DFT results

At the HSE06 level, Be on the W site in 2H-tungsten diselenide (#194) (remark: a lower state may be missing) shows a zero-phonon line for hole capture in charge state -2 of 1.01 eV.
At the RPBE on rescaled rev-vdW-DF2 geometries level, the Si-terminated NbSi₂(10-12) slab with I substituted at one Si site 0.4 Å below the surface (relaxed I position: off-site) (remark: the same calculation in rev-vdW-DF2 missed its lab check on pure metals) shows a substitution energy ΔE_sub (I source: HI gas minus 0.5 H₂, Si sink: solid Si) of -0.75 eV and a ΔE_seg (this site minus the equivalent site at 4.1 Å depth) of -4.45 eV.
At the r²SCAN on r²SCAN+rVV10 geometries level, a surface Pd atom (bonded to 9 Pd; level with the surface's top heavy atom; one of 16 alike) of bare Pd(111) shows a ground-state partial charge on Pd from Bader analysis of -0.04 e and a Bader charge on Pd in the core-hole state, including the charge of the hole of 0.15 e.
According to ωB97X-D3(BJ), gaseous MoCl3(PMe3)⁻ (quintet, anion of: trichloro(trimethylphosphine)molybdenum) has a zero-point energy EZP of 3.222 eV.
According to LAK on r²SCAN geometries, a Ga atom (bonded to 4 O; 3.78 Å from the defect) at an O vacancy holding one H (charge +1; as H on metal; the missing O was bonded to 3 In and 1 Zn; nearest metals Zn at 2.0 Å, In at 2.0 Å, In at 2.7 Å, In at 3.1 Å and Ga at 3.3 Å) in amorphous InGaZnO₄ quenched at 3 K/ps (remark: such values missed their lab check; a learned potential made the glass) has a ⁷¹Ga quadrupole coupling C_Q (eQV_zz/h) of -12.8 MHz.
According to HSE06, substitutional N on the O site in amorphous In-Ga-O (In:Ga = 1:1) (at an O site with original bond lengths of 1.88 and 1.90 Å (Ga–O) and 2.18 Å (In–O)) (remark: a learned potential made the glass; not checked against measurements, and a related check on crystals missed; a single hole may be bound too weakly; one site in one model; may include the glass's own relaxation) has a (+1/0) thermodynamic transition level below the conduction band edge of 0.21 eV, a (0/−1) thermodynamic transition level below the conduction band edge of 1.10 eV, a (+1/0) thermodynamic transition level above the valence band edge of 2.38 eV and a (0/−1) thermodynamic transition level above the valence band edge of 1.49 eV.
At the r²SCAN level, C in an interstitial site at the commensurate RuAl(110)/TiN(111) interface with N termination on the TiN side (area per solute 1.64 nm², supercell with 13:21 surface cells, rotation angle 11.3°, in-plane strains in TiN of 1.7% and -1.2%) (remark: this method missed its lab check; an idealized interface, with no sites tried inside the TiN; the host has moments that may be an artifact) shows a ΔW_sep per solute atom (Rice-Wang), solute on the TiN fracture surface, negative for embrittlement of -0.22 eV and a shift in the work of separation per unit interface area due to segregation, for cleavage leaving the solute on TiN of -0.02 J/m2.
At the harmonic transition-state theory on rev-vdW-DF2 level, the reaction CH3C(CH2)CH3* → CH3CCH3* + CH2* on Si-terminated tetragonal WSi2(112) (remark: this method missed its lab check on barriers) shows a base-10 logarithm of the forward reaction rate constant in s⁻¹ at 200 °C of -2.6, a base-10 logarithm of the forward reaction rate constant in s⁻¹ at 300 °C of 0.2, a base-10 logarithm of the forward reaction rate constant in s⁻¹ at 400 °C of 2.2 and a log10 of the reactive sticking probability at 300 °C of -7.2.